First-principles data

Compound; Space group; System; Method; Remark; Result
Mg3HgZn4Te8; #156; -; HSE06; -; "calculated Eg (direct) 1.463 eV; orientationally averaged effective hole mass (harmonic average) 0.333 m_0"
fcc Pd; -; +1.2% uniaxial deformation along [110]; PBEsol+DMFT; -; "maximum long-time d-shell magnetic moment in the paramagnetic phase 0.132 μB; maximum instantaneous local moment of a d shell 0.734 μB; effective mass enhancement 1.286"
ZrMnPt; P4/nmm; -; AM05; not the ground state; net magnetization 1.27 Bohr magnetons per atom
RhBr3; #12; at p = 4 GPa; LDA; -; mean atomic volume 22.0 Å³/atom
HgZn5S4Te2; #146; +4.5% [11-20]/[0001] shear strain; GLLB-SC; -; calculated Eg (direct) 1.256 eV
Ti3Si5; #189; -; vdW-DF-C09; -; mean atomic volume 14.3 Å³/atom
Nb3CrMo4; #123; -; r²SCAN; -; "density ρ 9.307 g/cc; average nearest-neighbor distance 2.726 angstrom; unit cell dimension a 3.167 angstrom; cell length c 12.71 angstrom; avg. NN distance at the Cr site (8 neighbors) 2.671 angstrom"
CsNa2SbSe3S; #8; -; SOGGA11; doubtful: it includes the strain energy of another functional's geometry; E_mix (ref. CsNa2SbSe4 and CsNa2SbS4, both I-42m) 4.061 meV/atom
MgHg4S4Se; #160; (0001) biaxial strain, ε = -1.6%; HISS; -; calculated band gap 1.21 eV
In2Al2As3Bi; #38; -; PET-OMAD-S (machine-learned potential); without LO-TO splitting; highest-frequency Γ mode without LO–TO splitting 331 cm-1
palmierite-type Sr3V2O8; -; -; revTPSS; -; formation energy from the elements -2.82 eV/atom
BaYO2Cl; #99; -; PBEsol; -; K0 49 GPa
GaAl3P3As; #6; -; PET-OMAD-S (machine-learned potential); without LO-TO splitting; highest-frequency Γ mode without LO–TO splitting 424 cm-1
PdPtNi8; P4/m; -; HSE06; doubtful: it relaxed to a cell whose proportions differ from the given one's by over 8%; mean atomic volume 12.3 Å³/atom
Pd2GeSb; #26; -; TPSS; -; DOS within ~0.2 eV of EF 0.438 states/eV per atom
InGaAl2O6; #148; -1% uniaxial deformation along [0001]; PBEsol; -; mean atomic volume 10.5 Å³/atom
SrMoF6; C2/m; +1.5% biaxial strain in the (100) plane; HSE06; doubtful; calculated band gap 2.18 eV
ScAgZnAl; F-43m; +2% biaxial strain in the (001) plane; PBEsol; without LO-TO splitting; highest-frequency Γ mode without LO–TO splitting 251 cm-1
CoPt2Sn; #123; using the RhPt2Sn cell parameters; PBEsol+DMFT; -; calculated band gap 0.00 eV
MnPtAg; #107; -; PBEsol+SOC; -; net magnetization 1.35 Bohr magnetons per atom
BaZn; P4/mmm; -; MACE-MPA-0 (machine-learned potential); -; relative energy E_rel vs. the CsCl-type polymorph 0.00 meV/atom
As4O2S2TeSe; #8; -; r2SCAN+D3(BJ); -; mean radius of the first coordination shell around the arsenic site 2.034 angstrom
LiSbF6; #225; -; mTASK; doubtful; orientationally averaged effective hole mass (harmonic average) 3.372 m_0
CsK2Br3; #71; at p = 6 GPa; rev-vdW-DF2; -; mean atomic volume 31.8 Å³/atom